Calculated properties

Ga3B3N5As (Cm) was studied in DFT-PBEsol, where its Ga-site bond length averaged over the 3 nearest neighbours equals 1.902 angstrom.
Within PBE+D3(BJ), GaB7N6P2 (Cm) is found to have a Ga-site bond length averaged over the 3 nearest neighbours of 1.899 angstrom.